Computed values

When a Mg-on-Hf substitution adjacent to an Y-on-Hf substitution in monoclinic HfO2 (charge 0, spin 1/2, about C1 symmetry, nucleus: Hf with 7 O at 2.05 to 2.29 Å, 2.29 Å from the atom with the most spin) is calculated with HSE06 (remark: the isotropic part lacks core polarization), the isotropic hyperfine coupling constant of ¹⁷⁷Hf is -7.69 MHz and the ¹⁷⁷Hf dipolar HFC A_dip (A∥ = A_iso + 2A_dip) is 0.33 MHz.
When thallium-doped Si3Ge (P-4m2) containing 3.8×10²⁰ cm⁻³ of substitutional Tl_Si (1.04% of that sublattice) (ordered alloy, periodic array of neutral dopants, site beside 2 Si and 2 Ge, at the undoped r2SCAN lattice, site symmetry mm2, no spin-orbit coupling) is calculated with r2SCAN (remark: not checked against measurements; another form is close in energy, and other methods may prefer it), the shift on doping of the fourth-lowest level into which the valence band edge splits is 0.202 eV and the spectral weight of the fourth-lowest level into which the valence band edge splits is 35 %.
We ran a mean-field microkinetic model on RPBE//rev-vdW-DF2 (worse than guessing on published processes) on thermal ALD of Pt on Pt(111) from Pt(CH2CHCH2)2, then O2, then H2 (doses: 10 Pa for 2 s then 100 Pa for 10 s then 100 Pa for 10 s, with 5 s purges) (remark: this model missed its lab check; the precursor already loosens a ligand as it lands; the model has no sink for the precursor's carbon, so any that stays limits growth; no growth of Pt, with solid C favoured; that may be false, as this functional puts deposition too far uphill; a gap in growth may be false, as a full layer can jam in the model) and found that its net areal density of Pt atoms added per cycle at 100 °C is 0.060 atoms/nm².
We ran r2SCAN on Ge at the Cu(111)/TiN(111) coincidence interface with Ti-terminated TiN (most stable interstitial site, one solute atom per 0.66 nm², matched at 4:3 surface cells, rotated by 30°, TiN strained by -2.4% and -2.4%) (remark: not checked against measurements; an idealized interface, with no sites tried inside the TiN) and found that its E_seg relative to a substitutional site in bulk Cu (negative if bound) is 0.36 eV.
When the first transition state in the aqueous cleavage of the Si-N bond of SiF2-NH in the ring SiF2NH(SiH2NH) (a cluster model of silicon nitride) by HF (3 further explicit waters, etchant at 1 mol/L, associative path; at this point: Si-F forms and H transfer) is calculated with B3LYP-D4/C-PCM, the Si–N distance to the leaving group is 1.722 Å, the magnitude of the unstable-mode frequency is 197 cm-1, the Si-F distance (forming bond) is 2.349 Å and the entering group–reaction centre–leaving group angle is 81 °.
When the N-decorated V_O near the interface between amorphous HfO2 and monolayer WS2 (1.1 Å into the amorphous HfO2 from interface 1) is calculated with HSE06+D3(BJ) (remark: one site in one model; the defect moves or rebonds away from this site; a lower structure may be missing; not checked against measurements), the passivation reaction energy (negative if exothermic) exchanging atoms with N2 molecules at a Fermi level at mid-gap of monolayer WS2 is 2.40 eV and the passivation reaction energy (negative if exothermic) from NH3, releasing 3/2 H2 (Fermi level at mid-gap of monolayer WS2) is 3.52 eV.
When the Si primary knock-on atom (PKA) in hexagonal SiC [#186] (4H polytype, on one of the polytype's inequivalent sites, bonded to 4 C, 192-atom cell at 0 K, kicked along [1 -0.61 -0.39 0.7], 33° from pointing at a bonded neighbour, on a line that passes 0.7 Å from the Si atom 3.0 Å ahead, one trajectory after a recoil of 81 eV) is calculated with r2SCAN molecular dynamics, the recoil atom kinetic energy after 3.35 fs is 71.17 eV, the recoil atom kinetic energy after 4.82 fs is 62.22 eV, the recoil atom kinetic energy after 7.48 fs is 50.39 eV, the recoil atom kinetic energy after 11.1 fs is 28.33 eV, the recoil atom kinetic energy after 16.73 fs is 9.79 eV and the recoil atom kinetic energy after 24.83 fs is 2.81 eV.
When an O atom (bonded to 3 Ga; 3.30 Å from the defect) at an O vacancy (charge +2; the missing O was bonded to 3 Ga; nearest metals Ga at 1.8 Å, Ga at 2.0 Å, Ga at 2.4 Å, Ga at 3.2 Å and Ga at 3.2 Å) in Ga-Zn-O in the amorphous phase (Ga:Zn at. ratio 5:1) is calculated with HSE06 on r2SCAN geometries (remark: such values missed their lab check; a learned potential made the glass), the ¹⁷O quadrupole coupling constant (C_Q) is 5.90 MHz.
When CH3CHI adsorbed on Ru(0001) precovered with 1.3 PhEt per nm² (1.59 nm² cell, PhEt: ethylbenzene) is calculated with RPBE//rev-vdW-DF2 (remark: the same calculation in rev-vdW-DF2 missed its lab check on clean surfaces; an adsorbed state may be short-lived; the clean surface's cell may differ in width), the adsorption energy relative to that on the clean surface (positive = destabilized) is 0.07 eV.
We ran HSE06 at r2SCAN's lattice on a Be-on-B substitution adjacent to H in an interstitial position in c-BAs (charge 0, Cs symmetry) and found that its d(H–Be) at the defect (64-atom host supercell, 1 k-point) is 1.388 Å.
When O* adlayer on Al/Cu-terminated θ-CuAl2(101) (1.41 nm² cell) is calculated with rev-vdW-DF2, the WF at 0.7 per nm² is 4.58 eV and the layer-averaged Bader charge of the adsorbates at a surface density of 0.7 nm⁻² is -1.79 e.
When a Mg-on-Sc substitution in cubic Sc2O3 (on the Sc site with 6 O neighbours at a mean 2.12 Å, net spin 2 μB at charge +1 and 1 μB at charge 0) is calculated with HISS (remark: the same atoms are lower as another defect; such values missed their lab check), the effective mode energy in charge state +1, one-dimensional +1/0 configuration coordinate is 44 meV, the Franck–Condon energy EFC in final charge state 0, from the ground-state geometry of initial charge state +1 is 1.57 eV, the Huang-Rhys parameter for charge state 0, from the relaxed geometry of charge state +1 is 30, the effective mode energy in charge state 0, one-dimensional +1/0 configuration coordinate is 49 meV and the 0 K emission peak width (FWHM) for capture of a CBM electron by the +1 charge state is 0.67 eV.
When interstitial hydrogen in amorphous SnO2 (charge +1, as a hydroxyl whose O is bonded to Sn at 2.03 Å, Sn at 2.10 Å, with the next O 1.48 Å from H) is calculated with r2SCAN (remark: a learned potential made the glass; this method's wavenumbers just missed their lab check), the O-H stretching vibration wavenumber without anharmonic correction is 2401 cm-1, the d_O-H is 1.036 Å and the QTAIM charge of H is 0.65 e.
We ran BEEF-vdW on rev-vdW-DF2 geometries on an ordered monolayer of the alcohol C10H5F17O (R-OH → RO* + ½ H2, R = 1H,1H,2H,2H-perfluorodecyl) on (111) face of bare gold (2.29 molecules per nm², 1 per cell) (remark: not checked against measurements; without the herringbone reconstruction) and found that its per-molecule reaction energy ΔEr (from the uncoated surface and gaseous reactant, ΔEr < 0 favorable) is 0.38 eV and its bare-surface work function Φ0 is 5.38 eV.
When a cluster of 5 Re atoms on α-cristobalite SiO2(101) terminated by 2.4 OSi(CH3)3 and 2.4 OH groups per square nanometer (lowest heaped or upright form) is calculated with r2SCAN+rVV10 (remark: may include a change of the surface itself; an atom lies within the surface), the minimum intra-cluster Re-Re bond length is 2.26 Å, the d_min to surface H is 1.96 Å, the total Bader charge of the cluster is 0.24 e, the cluster net spin magnetic moment from Hirshfeld analysis is 0.9 μB and the cluster–substrate binding energy excluding the relaxation of the detached cluster (positive = bound) is 2.86 eV.
When an O atom (neighbours Ga at 1.86 Å (which has 4 O), Zn at 2.00 Å (4 O), In at 2.19 Å (5 O), In at 2.57 Å (4 O); 2.23 Å from the defect) at an O vacancy (charge 0; the missing O was bonded to 2 In and 1 Ga; nearest metals In at 1.5 Å, In at 2.0 Å, Ga at 2.1 Å, Ga at 3.2 Å and Zn at 3.4 Å) in amorphous In-Ga-Zn-O (In:Ga:Zn = 2:1:2) is calculated with LAK on r2SCAN geometries (remark: such values missed their lab check; a learned potential made the glass; the sign means little, as η is near 1), the ¹⁷O quadrupole coupling constant (C_Q) is 3.22 MHz and the electric field gradient asymmetry parameter is 0.91.
We ran PBEsol on HSE06 geometries on a Sc-on-Al substitution adjacent to an Y-on-Al substitution in w-AlN (charge -1, spin 1/2, about C1 symmetry, nucleus: Al with 4 N at 1.85 to 1.90 Å, 3.16 Å from the atom with the most spin) (remark: the isotropic part lacks core polarization) and found that its ²⁷Al isotropic hyperfine coupling constant is 32.3 MHz and its b(²⁷Al) = (A∥ − A_iso)/2 is 0.71 MHz.
We ran r2SCAN on Cu at the coincidence interface of Ir(111) with N-terminated WC-type TaN(0001) (one solute atom per 1.02 nm², matched at 16:13 surface cells, rotated by 13.9°, TaN strained by 2.7% and 2.7%) (remark: not checked against measurements; an idealized interface, with no sites tried inside the TaN; the fracture surfaces are metastable) and found that its free-surface segregation energy of a substitutional solute in iridium, segregated to the Ir fracture surface (negative if bound) is -2.01 eV.
When the reaction 1/2 [CoCl2]2(g) + 5 SiH3Cl(g) → CoSi2(s) + 1/2 SiCl4(g) + 5/2 SiCl2(g) + 15/2 H2(g) is calculated with ωB97M-V with measured sublimation enthalpies and rev-vdW-DF2's formation energy of the solid (remark: this method missed its lab check), the heat of reaction at 298 K (ΔH) is -0.13 eV.
We ran r2SCAN on HSE06 geometries on Rh in an interstitial position in α-Al2O3 (charge +2, spin 1/2, about Ci symmetry, nucleus: Rh with 6 O at 2.01 to 2.16 Å and 2 Al at 2.27 to 2.28 Å, part of the defect and with the most spin) and found that its ∫(ρ↑ − ρ↓) dV over the atom's Voronoi cell is 0.705 electrons.
When a Pd-on-Zr substitution in m-ZrO2 (net spin 1 μB at charge -3 and 0 μB at charge -4) is calculated with HSE06 (remark: it has rearranged away from the named sites; a lower electronic state was found; such energies were too low in their lab check), the vertical defect-to-conduction-band transition energy, initial charge -4 is 2.55 eV.
We ran TASK on r2SCAN geometries on MgZnO2 (Pmc21) with 12.5% of the Mg sites occupied by Ce (2.6×10²¹ cm⁻³) (ordered alloy, periodic array of neutral dopants, at the undoped r2SCAN lattice, no spin-orbit coupling) (remark: the same calculation in HSE06 missed its lab check; the mass is rough, as the band is strongly mixed) and found that its optical effective mass of electrons m*_opt is 0.765 m₀ and its bare plasma frequency ωp is 2.18 eV.
When a Zn atom (bonded to 3 O at 1.95 to 2.15 Å and 1 C at 2.13 Å; bonded to the added C; 2.0 Å into the amorphous InGaZn4O7 from the interface) at C on O's site with added H (charge 0; spin moment 1 μB; 1.4 Å into the amorphous InGaZn4O7 from the interface) in a stack of all-amorphous Al2O3-on-InGaZn4O7 stack is calculated with PBEsol ΔSCF on HSE06 geometries (remark: atoms' shifts narrowly missed their lab check; one small model of the interface; includes a wider rearrangement of the stack; atoms move off their sites), the Zn 2p binding energy shift due to initial-state effects, relative to the line averaged over the interior of the amorphous InGaZn4O7 before the defect is introduced is 0.52 eV and the final-state contribution to the Zn 2p core-level shift relative to the mean line inside defect-free amorphous InGaZn4O7 is -0.37 eV.
We ran r2SCAN on an excess Co atom in non-crystalline ZnSnO3 (charge +3, mean over cells' lowest sites) (remark: a learned potential made the glass) and found that its Bader effective charge of Co, positive for electron loss is 1.50 e and its M_tot is 1 μB.
When a Ga atom (in CH3Ga; bonded to C, and to 2 N of the surface) of reacted GaMe3 (split into CH3Ga (on N) and 2 × CH3 (on Si)) on bare (10-10) face of beta-Si3N4 (coverage 0.76 per nm²) is calculated with PBEsol ΔSCF on r2SCAN+rVV10 geometries (remark: not checked against measurements; other products may be lower), the Ga 2p3/2 binding energy shift relative to Ga bonded to 3 C in gas-phase trimethylgallium is 0.61 eV.
When gaseous GaCl2(NEtMe) (name: dichloro(ethylmethylamido)gallium) is calculated with G0W0@ωB97X-D3(BJ)//ωB97X-D3(BJ), the binding energy of occupied level 1, counted from the highest, with levels of like energy grouped is 9.0 eV.
We ran r2SCAN+rVV10//rev-vdW-DF2 on the reaction TaI5* → TaI4* + I* on Al-terminated Al3Ta(110) precovered with 3.6 CH3CH(CH2)CH3 per nm² (1.4 nm² cell) (remark: the same calculation in rev-vdW-DF2 missed its lab check on clean surfaces' barriers; the layer rearranges into a higher form than its reference, and a lower one may exist; any barrier to entering the layer is left out; the top lies below the separated reactants or products) and found that its ETS − E(gas-phase reactant) is -0.67 eV.
When GaSb (F-43m) at 6.25% Sn occupancy of the Ga site (1.1×10²¹ Sn atoms per cm³) (periodic array of neutral dopants, at the undoped r2SCAN+rVV10 lattice, no spin-orbit coupling) is calculated with HSE06 on r2SCAN geometries (remark: not checked against measurements), the Ω_cell × rms electron–dopant matrix element Mkk′ for k and k′ 1.03 Å⁻¹ apart at 0.17 eV from the band edge is 57 eV Å³.
We ran r2SCAN on tetragonal Ru2Al3 [#139] (Os2Al3-type structure, in tension along [110], other stresses relaxed) (remark: past the first instability in r2SCAN) and found that its transverse strain along [001] at 25% tensile strain is -2.8 %, its transverse strain along [001] at 27.5% tensile strain is -2.9 % and its transverse strain along [001] at 30% tensile strain is -3.0 %.
We ran r2SCAN on an In atom (bonded to 4 O and 1 H; to 5 O without the defect; 1.88 Å from the defect) at an O vacancy holding one H (charge +1; as H on metal; the missing O was bonded to 1 In, 1 Ga and 1 Zn; nearest metals Zn at 1.8 Å, In at 2.0 Å, Ga at 2.5 Å, Ga at 3.3 Å and In at 3.7 Å) in amorphous InGaZnO4 (cooled at 3 K/ps) (remark: not checked against measurements; a learned potential made the glass; without the cell's charged background, about 0.2 eV higher per unit of positive charge; with the core hole its sign may differ) and found that its initial-state In 1s core-level shift (CLS) from the mean In binding energy in the defect-free film is 0.72 eV and its initial-state indium 1s core-electron binding energy minus that of the same atom without the defect is 0.38 eV.
We ran r2SCAN on a suspended (111)-oriented film, 1.93 nm in thickness, of cubic TaC [#225] (15 atomic layers, both faces Ta-terminated) and found that its electronic density of states at the Fermi energy, N(EF) is 0.369 states/(eV atom).
When a thermal ALD recipe for Ni2Al3 that doses Ni(Me-amd)2, Al(CH3)2Cl and H2 in that order onto the Al-terminated Ni2Al3(10-11) substrate (doses: 10 Pa for 2 s then 100 Pa for 10 s then 100 Pa for 10 s, with 5 s purges, Me-amd: N,N'-dimethylacetamidinate) is calculated with a mean-field microkinetic model on optB88-vdW//rev-vdW-DF2 (worse than guessing on published processes) (remark: this model missed its lab check; growth from the precursor alone may be false; the precursor already loosens a ligand as it lands; the model has no sink for the precursor's carbon, so any that stays limits growth; saturation is unsure, as dense layers rebuild the surface; no growth of Ni2Al3, with solid C favoured; that may be false, as this functional puts deposition too far uphill), the net areal density of Al atoms added per cycle at 200 °C is 0.12 atoms/nm² and the net areal density of Ni atoms added per cycle at 200 °C is 0.12 atoms/nm².